Simulation summary

At the LDA level, a Pb atom occupying a Ga lattice site in In3GaN4 (space group P-4m2) (1 in 8) (remark: doubtful: the moment doesn't fit the electron count, so bands are partly filled on this k-mesh) shows a total magnetization of the cell of 0.750 μ_B and a largest local spin magnetic moment μ_spin of 0.174 μ_B.
According to r2SCAN, a neutral H interstitial in BaPd2Al5 (space group Immm) (32-atom cell, from the pure elements) has an E_f of -0.4 eV.
At the HSE06 level, a neutral P vacancy (site 8 of 8) in InGa3Al4P8 (space group R3m) (48-atom cell) shows a calculated E_LUMO − E_HOMO of 0.026 eV and a largest local spin magnetic moment μ_spin of 0.111 μ_B.
At the HISS level, substitutional Zr (12-fold site) in A15 Cr (1 in 32) shows a N(E) within ~0.4 eV of E_F of 0.454 states/eV per atom.
According to LDA, RbScF2Cl2 (space group P4/mmm) has a C44 of 16.16 GPa, a Poisson's ratio from the Hill-averaged bulk and shear moduli of 0.283, a longitudinal sound velocity v_l (polycrystalline) of 5.423 km/s, a polycrystalline transverse sound velocity of 2.985 km/s and a Debye temperature Θ_D from the average sound velocity of 354.8 K.
At the HSE06 level, the (110) surface of CsZnI3 (space group C2/m) (8.2 Å film) shows a mean NN distance of 2.852 Å, a distance between the top and bottom atomic planes of the slab of 7.132 Å and a minimum nearest-neighbour distance of 2.540 Å.
At the MACE-MPA-0 (machine-learned potential) level, a Rh atom occupying a Si lattice site in eulytite (Bi4Si3O12) (1 in 6) (remark: doubtful) shows a substitution energy E_sub of 8.5 eV.
According to LDA, Hf2CoGe2 (space group P4/mbm) has a calculated bandgap of 0.0 eV.
At the r2SCAN level, a Ga atom occupying a Ge lattice site (5-fold site) in post-titanite CaGe2O5 (1 in 8) shows a total magnetization of the cell of 1 μ_B and a largest local spin magnetic moment μ_spin of 0.240 μ_B.
At the PBEsol level, Fe4Co3NiPt4 (space group Imm2) shows a magnetic moment per atom of 1.5 μB per atom.
According to MS1, a Sb atom occupying a W lattice site in WAlO4 (space group Cmmm) (1 in 4) (remark: doubtful: the average over energy may be far from the value at the Fermi level itself, and can even change the other way) has a N(E) within ~0.4 eV of E_F of 0.223 states/eV per atom.
At the MS-B86bl level, Ba4LaRu3O12 (space group R-3m) (remark: not the ground state) shows a N(E) within ~0.4 eV of E_F of 0.385 states/eV per atom, a spin polarization ratio near the Fermi energy of -29.76 % and a largest local spin magnetic moment μ_spin of 1.400 μ_B.
According to PET-OMat-S (machine-learned potential), MgHfAs2 (space group R-3m) (remark: without LO-TO splitting) has a top zone-centre optical mode of 220 cm^-1.
According to r2SCAN, Ti substituting for Mo in ZrNbMoN3 (space group P-3m1) (1 in 8) has a unit-cell edge length a of 2.998 Å, a lattice parameter c of 16.68 Å, a ⟨d⟩ from the doped site to its 6 NNs of 2.171 Å and a per-atom volume change ΔV/V_0 of -0.317 %.
According to r2SCAN, a (10-10) slab of C14 Mg2Lu (space group P63/mmc) (15.4 Å film) has a specific surface energy of 1.0 J m-2.
According to r2SCAN+SOC, a (11-20) slab of Hf6InN (space group R-3) (8.4 Å film) has a N(E) within ~0.2 eV of E_F of 0.847 states/eV per atom.
At the GAM level, Ca2Y4HfTiP8 (space group C2/m) shows a N(E) within ~0.4 eV of E_F of 0.197 states/eV per atom and an excess enthalpy over a mechanical mixture of P2/m CaY2HfP4 and P2/m CaY2TiP4 of 1.228 meV/atom.
At the PBEsol level, Al2PSb (space group Fdd2) shows a direction-averaged hole mass m_h (harmonic mean) of 0.296 m₀.
At the rev-vdW-DF2 level, a 2D slab of MnS2 (space group R-3m) (2 layers) shows a cleavage energy E_cl of 0.4 J m-2.
At the PET-OMat-S (machine-learned potential) level, neutral antisite Ir on the Ru sublattice in TiRuIrSn (space group I-4m2) (32-atom cell, from the pure elements) shows an E_f of -0.1 eV.
According to r2SCAN+SOC, a neutral Se vacancy (site 3 of 7) in TaW3SSe7 (space group Cm) (24-atom cell) has a N(E) within ~0.4 eV of E_F of 0.126 states/eV per atom.
According to LDA, a (100) slab of K2SbBr5 (space group C2) (11.8 Å film) has an ionization potential of 6.3 eV.
At the rVV10 level, a (001) slab of UB12 (space group Fm-3m) (7.4 Å film) (remark: doubtful: it includes the strain energy of another functional's geometry) shows a specific surface energy of 4.1 J m-2.
At the r2SCAN level, a (010) slab of cotunnite-type EuCl2 (8.8 Å film) shows an electron affinity (EA) of 2.3 eV.
According to SCAN+rVV10, a (10-10) slab of La3ZnIn2 (space group P-3m1) (14.1 Å film) has a N(E) within ~0.2 eV of E_F of 0.878 states/eV per atom.
At the r2SCAN level, a Fe atom occupying a B lattice site (6-fold site) in MgB4 (space group Pnma) (1 in 32) shows a substitution energy E_sub of 3.3 eV.
According to AM05, Rh3Al (space group P4/mbm) has a N(E) within ~0.4 eV of E_F of 0.885 states/eV per atom.
At the BEEF-vdW level, a neutral C interstitial in Ir3Cu (space group C2/m) (36-atom cell) shows a N(E) within ~0.4 eV of E_F of 0.876 states/eV per atom.
According to MACE-MPA-0 (machine-learned potential), Ru3Rh3Co (space group R3m) has an incompressibility of 282 GPa.
At the PBEsol level, NaAgAl2Se4 (space group I-4) shows a formation enthalpy of -0.8 eV per atom.
According to HISS, HfZrGa2 (space group I41md) has a N(E) within ~0.2 eV of E_F of 0.338 states/eV per atom.
At the PBEsol level, the (10-11) surface of Cr2Pd2C (space group R-3m) (7.2 Å film) (remark: doubtful) shows a magnetic moment per atom of 0.2 μB per atom.